DFT results

We ran r2SCAN+D3(BJ) on Ta2Se (space group P4/nmm) (-2.4% uniaxial strain along [110], other dimensions held) and found that its lowest optical phonon at the zone centre (negative if imaginary) is 46.58 cm⁻¹.

When AlSbSiS (space group P3m1) is calculated with rev-vdW-DF2, the lowest optical phonon at the zone centre (negative if imaginary) is 70.70 cm⁻¹, the mean lattice thermal conductivity at 300 K is 16.27 W/(m K), the lattice thermal conductivity across the c axis at 300 K is 23.40 W/(m K), the lattice thermal conductivity along the c axis at 300 K is 2.012 W/(m K) and the mean lattice thermal conductivity at 300 K with a single isotope of each element is 16.58 W/(m K).

When BeHg3S4 (space group I-42m) (-0.5% biaxial strain in the (001) plane) is calculated with HISS, the lowest optical phonon at the zone centre (negative if imaginary) is 36.75 cm⁻¹.

We ran GGA-PBEsol on Sn3GeSe4 (space group Cm) (at 1.5 GPa) and found that its lowest optical phonon at the zone centre (negative if imaginary) is 17.07 cm⁻¹.